{"compound": "fluorinated wurtzite-phase ZnO(101̄0) carrying 11.9 F/nm²", "system": "Mo atom (bonded to 6 F, and to O of the surface) of intact adsorbed MoF6, adsorbed at a surface density of 0.75 × 10¹⁴ per cm²", "method": "HSE06 ΔSCF on r²SCAN+rVV10 geometries", "remark": "not checked against measurements; the surface is metastable, as it has a lower form; partly dissociated, with a bond stretched by over 18%; at best metastable, as a reacted form is lower; a bond of the surface opens; less sure, as electrons probably drifted into a level that the hole pulls down; less sure for a transition metal in a compound", "Mo 3d5/2 XPS peak shift in binding energy, referenced to Mo with 6 bonded F neighbours in MoF₆ vapour [eV]": -2.52}
{"compound": "hydroxyl-covered monoclinic HfO₂(001) with a bridging OH density of 7.6 × 10¹⁴ cm⁻²", "system": "Mo atom (bonded to 2 O and 2 Cl, and to O of the surface) of intact adsorbed MoO2Cl2, adsorbed at a surface density of 0.95 × 10¹⁴ per cm²", "method": "HSE06 ΔSCF on r²SCAN+rVV10 geometries", "remark": "not checked against measurements; less sure, as electrons probably drifted into a level that the hole pulls down; less sure for a transition metal in a compound", "chemical shift of the molybdenum 3d5/2 binding energy relative to Mo with 2 O and 2 Cl neighbours in MoO₂Cl₂ vapour [eV]": -1.54}
{"compound": "clean (001)-oriented C54 TiSi₂ surface", "system": "Mo atom (in C6MoO5; bonded to 6 C) of reacted Mo(CO)6 (split into C6MoO5 (on Si and Ti) and O (on Si and Ti)), adsorbed at a surface density of 0.64 × 10¹⁴ per cm²", "method": "r²SCAN ΔSCF on r²SCAN+rVV10 geometries", "remark": "not checked against measurements; the thin slab distorts; the surface is metastable, as it has a lower form; other products may be lower; less sure for a transition metal in a compound", "vacuum-referenced Mo 3d5/2 binding-energy shift from Mo bonded to 6 C in gas-phase molybdenum hexacarbonyl (using the adsorbate-free surface's work function) [eV]": -2.82, "initial-state part of the Mo 3d5/2 shift (relative to Mo bonded to 6 C in gaseous hexacarbonylmolybdenum, after adding the adsorbate-free surface's work function) [eV]": -0.82, "final-state (screening) part of the Mo 3d5/2 shift (relative to Mo bonded to 6 C in gaseous hexacarbonylmolybdenum, after adding the adsorbate-free surface's work function) [eV]": -2.00}
{"compound": "SnO₂(110) (rutile, clean surface)", "system": "Mo atom (in F5Mo; bonded to 5 F, and to O of the surface) of reacted MoF6 (split into F5Mo (on O and Sn) and F (on Sn)), adsorbed at a surface density of 0.78 × 10¹⁴ per cm²", "method": "PBEsol ΔSCF on r²SCAN+rVV10 geometries", "remark": "not checked against measurements; other products may be lower; less sure, as electrons probably drifted into a level that the hole pulls down; less sure for a transition metal in a compound", "Mo 3d5/2 XPS peak shift in binding energy, referenced to Mo with 6 bonded F neighbours in MoF₆ vapour [eV]": -3.12}
{"compound": "Si(100)-(2×1), with one H on each dimer atom", "system": "Mo atom (in Cl4HMo; bonded to H and 4 Cl) of reacted MoOCl4 (split into Cl4Mo (on H) and O (on Si)), coverage 0.85 per nm²", "method": "PBEsol ΔSCF on r²SCAN+rVV10 geometries", "remark": "not checked against measurements; other products may be lower; less sure, as electrons probably drifted into a level that the hole pulls down; about the mean of a spin-split line; less sure for a transition metal in a compound", "shift in molybdenum 3d5/2 binding energy from that of molybdenum bonded to O and 4 Cl in MoOCl₄ vapour [eV]": -4.62}
{"compound": "clean (101̄0) surface of GaN", "system": "Mo atom (bonded to 6 C, and to Ga of the surface) of intact adsorbed Mo(CO)6, adsorbed at a surface density of 1.01 × 10¹⁴ per cm²", "method": "HSE06 ΔSCF on r²SCAN+rVV10 geometries", "remark": "not checked against measurements; less sure for a transition metal in a compound", "Mo 3d5/2 binding energy shift referenced to Mo bonded to 6 C in gaseous molybdenum hexacarbonyl [eV]": -0.79}
{"compound": "hydroxylated cubic bixbyite In₂O₃(111) (3.4 bridging OH/nm²)", "system": "Mo atom (in F5Mo; bonded to 5 F, and to O of the surface) of reacted MoF6 (split into F5MoO (with O from the slab, on In) and F (on In)), adsorbed at a surface density of 0.56 × 10¹⁴ per cm²", "method": "r²SCAN ΔSCF on r²SCAN+rVV10 geometries", "remark": "not checked against measurements; other products may be lower; less sure, as electrons probably drifted into a level that the hole pulls down; less sure for a transition metal in a compound", "Mo 3d5/2 XPS peak shift in binding energy, referenced to Mo with 6 bonded F neighbours in MoF₆ vapour [eV]": -5.81, "Mo 3d5/2 BE shift due to final-state effects, referenced to Mo with 6 bonded F neighbors in MoF₆ vapor [eV]": -2.93}